First-principles data

Q: What does PBEsol Born-Oppenheimer dynamics with relativistic knock-on kinematics give for a recoiling thallium atom in +1.5%-strained GaAs?
A: The minimum electron energy for atomic displacement is 475 keV.

Q: What does VASP (LDA) give for Tl knocked out of GaSb at +1% strain?
A: The minimum electron energy for atomic displacement is 497 keV, the Frenkel pair energy is 3.10 eV, the return barrier is 0.472 eV and the relaxation volume of the defect pair is -7.77 Å3.